Q: What does HSE give for interstitial Fe in zinc-blende GaAs in F-43m (charge +1, spin 3/2, about C3v symmetry, nucleus: Ga with 4 As at 2.45 to 2.47 Å, 4.75 Å from the atom with the most spin, mean of 3 alike) (remark: the isotropic part lacks core polarization)?
A: The ⁶⁹Ga A-tensor eigenvalue of least magnitude is 8.44 MHz, the ⁶⁹Ga A-tensor eigenvalue of intermediate magnitude is 8.70 MHz and the ⁶⁹Ga A-tensor eigenvalue of largest magnitude is 10.8 MHz.

Task: estimate the HSE result for interstitial Rh in wurtzite GaN in P63mc (charge +1, spin 1, about C3v symmetry, nucleus: Ga with 4 N at 1.92 to 2.02 Å and 1 Rh at 2.60 Å, 2.6 Å from the atom with the most spin, mean of 3 alike) (remark: the isotropic part lacks core polarization).
Answer: ⁶⁹Ga A-tensor eigenvalue of least magnitude -5.82 MHz, ⁶⁹Ga A-tensor eigenvalue of intermediate magnitude -6.19 MHz and ⁶⁹Ga A-tensor eigenvalue of largest magnitude -7.41 MHz

Q: What does HSE give for Sr on Ga's site in beta-Ga2O3 in C2/m (charge +2, spin 3/2, on the Ga site with 6 O at a mean 2.00 Å, about Cs symmetry, nucleus: Ga with 4 O at 1.83 to 1.92 Å, 4.67 Å from the atom with the most spin, mean of 2 alike) (remark: a lower, rearranged state exists; a state with opposed spins is lower; the ground state is unsure; the isotropic part lacks core polarization)?
A: The ⁶⁹Ga A-tensor eigenvalue of least magnitude is -15.4 MHz, the ⁶⁹Ga A-tensor eigenvalue of intermediate magnitude is -15.9 MHz and the ⁶⁹Ga A-tensor eigenvalue of largest magnitude is -16.3 MHz.